Computed values

Within r2SCAN+rVV10, Fm-3m NaBr(110) on P63/mmc AgAlO2(10-10), fit 2 is found to have a W_sep of 0.374 J/m^2, a d_min (film–substrate) of 2.46 Å and an interface dipole of -0.193 eV.
WSe2 monolayer/ZrN(100) was studied in r2SCAN+rVV10 with HSE06 band edges (remark: this method failed a lab check: a barrier's change between two contacts, against spectra), where its electron Schottky barrier equals 0.238 eV and its hole Schottky barrier equals 1.51 eV.
Within r2SCAN+rVV10, R-3m BaGeF6(01-12) on R-3 BaSnF6(01-12), fit 4 is found to have a W_sep of 1.18 J/m^2, a d_min (film–substrate) of 2.73 Å and an interface dipole of 0.0153 eV.
an InGaN2(010) (Pmc2_1) [wurtzite (10-10)]/AlInN2(010) (Pmc2_1) [wurtzite (10-10)] junction was studied in r2SCAN+rVV10, where its W_sep equals 3.81 J/m^2, its d_min (film–substrate) equals 2.15 Å and its interface dipole equals 0.105 eV.